Computed values

Calculations on ThCr2Si2-type BaRh2As2 with r2SCAN yield a temperature derivative of thermal pressure in the a direction at room temperature of 4.0 MPa/K, a b-axis thermal pressure coefficient at room temperature of 4.0 MPa/K and a ∂P_c/∂T at constant strain at room temperature of 2.1 MPa/K.